Computed values

| crystal | symmetry | system | functional | result | experiment |
|---|---|---|---|---|---|
| BaPtSnGe2 | I4mm | Ag substituting for Pt, 1 in 5 | vdW-DF3-opt2 | density of states within about 0.4 eV of the Fermi energy 0.369 states/eV per atom | - |
| D019 Fe₃Ga | - | - | r²SCAN-L | total magnetization of the cell 39.8 μ_B; largest on-site spin moment 2.287 μ_B | Fe3Ga (Fm-3m): ordered moment 1.5 μB (for Fe, 298 K, site A) |